Simulation summary

Within HSE, ordered W0.5Mo0.5Ge0.5Si1.5 (P4/mmm) is found to have a calculated E_g of 0.00 eV.

ordered HgBr1.5I0.5 (Cm) was studied in HSE06+D3, where its unit cell dimension a equals 7.154 Å, its lattice parameter b equals 4.796 Å, its cell length c equals 13.08 Å, its density equals 5.681 g/cm³, its average nearest-neighbour interatomic distance equals 2.489 Å and its β (conventional cell) equals 90.08 degrees.

Within optB86b-vdW, hexagonal cadmium selenide (-1.5% uniaxial strain along [11-20]) is found to have a strain energy of 0.780 meV per atom and a σ_uniaxial (tensile > 0) of -0.565 GPa.

RbK2TlBr4 (P2/m) (+3.6% biaxial strain in the (001) plane) was studied in RS-DDH+SOC, where its calculated direct band gap equals 5.740 eV.

AgIn3Sb2Te2 (P-4m2) (+3% biaxial strain in the (001) plane, other dimensions held) was studied in PET-OMAD-S+D3(BJ) (machine-learned potential) (remark: without LO-TO splitting), where its highest optical phonon frequency at Γ equals 173 cm-1.

ordered CaMnSn0.75Ge0.25 (I4mm) was studied in r²SCAN (remark: not the ground state), where its DOS within ~0.4 eV of E_F equals 0.425 states/eV per atom, its near-E_F spin polarization equals -18.81 % and its maximum spin magnetic moment on a single atom equals 4.235 μ_B.

Within r²SCAN, AgGeP (R3m) is found to have a mean atomic volume of 22.1 Å³/atom.

Zr2Zn2Sn (Cmmm) was studied in GGA-PBEsol, where its longitudinal wave speed c_L in a polycrystal equals 5.008 km/s, its transverse elastic wave velocity in the polycrystal equals 2.773 km/s and its elastic Debye temperature θ_D equals 348.7 K.